DFT-r2SCAN run on La₂Pd₅Zn₄ (Fmmm) finished: CIELAB lightness L* = 79, color coordinate a* = 0.00, b* (CIELAB color) = 3, chroma (C*_ab) = 3
r2SCAN+U run on CoNi₂O₂₄P₆V₃ (P1) finished: shear modulus G = 58.2 GPa, modulus of elasticity = 154 GPa, Poisson's ratio (μ) = 0.32, density = 3.53 g/cc, bulk modulus −V(∂P/∂V) = 145 GPa, universal anisotropy index A^U = 0.21
DFT-r2SCAN run on BaNiPdSn2 (I-4m2) finished: density = 7.33 g/cc
DFT-r2SCAN run on As₃GeHf₂ (P4̄m2) finished: volume = 19 A^3/atom
r2SCAN shifted to the HSE06 gap run on Y2ZnO4 (C2/m) finished: direct absorption edge (α = 1 μm⁻¹) = 4.84 eV, calculated optical absorption onset relative to E_g = 0.21 eV, direct absorption edge (α = 10 μm⁻¹) = 6.29 eV, direct absorption coefficient at 589 nm = 0.00 per μm, η_max of an ideal 0.5 μm thick solar cell (direct transitions only) = 0.0 %
DFT-r2SCAN run on LaYCu2O2Se2 (P4mm) finished: elastic stiffness C11 = 178 GPa, elastic stiffness C12 = 48.2 GPa, elastic stiffness C13 = 58.2 GPa, elastic stiffness C33 = 106 GPa, elastic stiffness C44 = 18.6 GPa, elastic stiffness C66 = 45.5 GPa
r2SCAN+U+rVV10 run on Ca3MnI8 (R-3m) finished: net spin moment = 0.0 Bohr magnetons per atom
DFT-r2SCAN run on Ca₄In₅La (P4/mmm) finished: interband ε_2 at 0.5 eV = 44, interband ε_2 at 0.75 eV = 21, interband ε_2 at 1 eV = 22, interband ε_2 at 1.25 eV = 22, interband ε_2 at 1.5 eV = 25, interband ε_2 at 2 eV = 16
DFT-r2SCAN run on Hf₃RhZn₂ (P4/mmm) finished: average net Bader charge per Hf atom = 1.28 e, average net Bader charge per Rh atom = -1.75 e, average net Bader charge per Zn atom = -1.05 e
DFT-r2SCAN run on IrNiPtTi (Pmmm) finished: net spin moment = 0.2 Bohr magnetons per atom
DFT-r2SCAN run on AuEuGe (Imm2) finished: average net Bader charge per Eu atom = 1.35 e, average net Bader charge per Au atom = -0.99 e, average net Bader charge per Ge atom = -0.36 e
r2SCAN+rVV10 run on Br₂Cs₂I₄Nb (I4/mmm) finished: volume = 40 A^3/atom